Within PBE+D3(BJ), a sheet of TiSnS2Se2 in C2/m (2 layers) is found to have a mean distance to the nearest neighbour of 2.514 Å, a height between the outermost atoms of 9.216 Å and a mean spacing of the layers of 5.910 Å. Bi2Tl(11-20) surface in P6/mmm, no. 191 (8.6 Å thick film) was studied in r²SCAN (remark: doubtful: it includes the strain energy of another functional's geometry), where its surface energy equals 0.29 J/m². Within r²SCAN, O4ScTa in I-4m2, no. 119 is found to have a volume of 13.2 Å³ per atom. MnP-type GePt(010) surface in Pnma, no. 62 (5.6 Å thick film) was studied in GGA-PBE (remark: doubtful: it includes the strain energy of another functional's geometry), where its surface energy equals 1.23 J/m². Cl at the O position (next to 2 Ta) in Ba2O6ScTa in Amm2, no. 38 (1-in-18 replacement) was studied in GGA-PBE, where its lattice constant a equals 8.382 Å, its lattice constant b equals 5.991 Å, its lattice constant c equals 5.988 Å, its mean distance from the doped site to its 2 nearest neighbours equals 2.522 Å and its change in volume per atom equals 3.371 %. GaInSeTe in R3m, no. 160 was studied in HSE06@PBE, where its calculated band gap equals 0.00 eV. Within PET-OMat-S (machine-learned potential), N3NbZr2(10-10) surface in P-3m1, no. 164 (5.5 Å thick film) is found to have a surface energy of 2.18 J/m². S2SeTeZr2 in Pm, no. 6 was studied in r2SCAN+D3(BJ)-ATM, where its volume equals 26.0 Å³ per atom. Within LDA, N2SiZn(11-20) surface in P3m1, no. 156 (6.2 Å thick film) (remark: doubtful: it includes the strain energy of another functional's geometry) is found to have a surface energy of 1.40 J/m². Within GGA-PBEsol, Mo6W(110) surface in C2/m, no. 12 (8.6 Å thick film) is found to have a density of states within about 0.2 eV of the Fermi level of 0.922 states/eV per atom. wurtzite AgBr(11-20) surface in P63mc, no. 186 (13.1 Å thick film) was studied in GGA-PBEsol, where its mean distance to the nearest neighbour equals 2.602 Å, its distance between the film's outermost nuclei equals 10.84 Å and its shortest distance between two atoms equals 2.581 Å. CdTe2Zn in R3m, no. 160 was studied in GGA-PBEsol (remark: doubtful: it includes the strain energy of another functional's geometry), where its energy of formation equals -0.36 eV per atom. Within RPBE, AsGaInSb in R3m, no. 160 is found to have a calculated band gap of 0.00 eV. Within HSE, K2ZnCdO3 in P21 (remark: doubtful: it includes the strain energy of another functional's geometry) is found to have an energy of mixing from K2Cd2O3 and K2Zn2O3 in the P21/c structure of -2.006 meV/atom. A neutral vacancy on the P sublattice (next to 6 In) in AlIn2P3 in P-3m1, no. 164 (24-atom supercell) was studied in RPBE, where its density of states within about 0.4 eV of the Fermi level equals 0.297 states/eV per atom. A neutral W vacancy in WO3 in Pm-3m (32-atom cell) was studied in GGA-PBE, where its mean outward shift of the defect site's first shell of neighbours equals 0.028 Å and its largest shift of a host atom equals 0.028 Å. Within GGA-PBE, AsNbP in Cm, no. 8 is found to have a calculated band gap of 0.00 eV. Within PET-OMat-S (machine-learned potential), CoNi3Pt2 in C2/m, no. 12 is found to have an energy of formation of -0.05 eV per atom. C substituting for N (site 3 of 4) in In3AlN4 in P3m1 (25% C) was studied in WC, where its calculated gap between filled and empty levels equals 0.000 eV. Sb substituting for Zr in HfZr2S6 in C2/m (16.7% Sb) was studied in PBE+D3(BJ) (remark: doubtful: the moment doesn't fit the electron count, so bands are partly filled on this k-mesh), where its net spin moment of the cell equals 0.538 μB and its largest spin moment on one atom equals 0.061 μB. Within HSE, B1 PbSe(110) surface (8.8 Å thick film) is found to have an ionization potential of 5.14 eV. CdMnTe2 in R3m, no. 160 was studied in vdW-DF2 (remark: not the ground state), where its net moment equals 1.25 μB per atom. Within HSE06@PBE, AlGaN2(11-20) surface in P3m1, no. 156 (7.9 Å thick film) is found to have an ionization potential of 6.57 eV. MgO4Zn3 in Pm-3m, no. 221 was studied in rigid-ion Morse (force field), where its volume equals 9.2 Å³ per atom. BiPb(110) surface in P4/mmm, no. 123 (10.0 Å thick film) was studied in GGA-PBE (remark: doubtful: the k-mesh, or the interpolation on it, may be too coarse), where its density of states within about 0.2 eV of the Fermi level equals 0.651 states/eV per atom. O at the N position (site 2 of 4) in GaIn5N6 in Pmm2, no. 25 (1-in-12 replacement) was studied in PBE+D3(BJ) (remark: doubtful: it includes the strain energy of another functional's geometry), where its substitution energy equals -2.12 eV. Within r2SCAN+D3(BJ), SSe7Sn4 in Pm, no. 6 is found to have a lattice constant a of 6.587 Å, a lattice constant b of 3.807 Å and a lattice constant c of 12.39 Å. Within LAK, CSi5 in P-6m2, no. 187 is found to have a density of states within about 0.4 eV of the Fermi level of 0.065 states/eV per atom. Within r²SCAN, S3SeTeZn5(010) surface in Imm2, no. 44 (7.9 Å thick film) is found to have a calculated band gap of 1.95 eV. As measured, Bi4Se3 (R-3m) has a = 4.27, c = 39.9 Å (single crystal). Within PBE+D3(BJ), laitakarite (Bi4Se3) is found to have a lattice constant a of 4.276 Å and a lattice constant c of 39.52 Å. Within LDA, a freestanding sheet of As2Ge3P4Si3 in Cm, no. 8 (2-layer) (remark: doubtful) is found to have an ionization potential of 5.15 eV. Within GGA-PBEsol, Ge2PbSi in Cm, no. 8 is found to have a mean distance from Pb to its 4 nearest neighbours of 2.685 Å.